Simulation summary

orthorhombic RuZrSi (Imm2) by LAK (remark: doubtful: it includes the strain energy of another functional's geometry) => ΔE (vs. Pnma phase) 285.2 meV atom⁻¹
BaEr2CuO5 (Immm) by DFT (r2SCAN) => calculated energy gap 0.00 eV
orthorhombic PbSnLi8O8 (Amm2) by DFT (r2SCAN) => volume per atom 10.6 Å³ per atom
monoclinic Ti3ZrS8 (P2/m) by HSE06+D3 => relative energy vs. R-3m ordering 2.768 meV atom⁻¹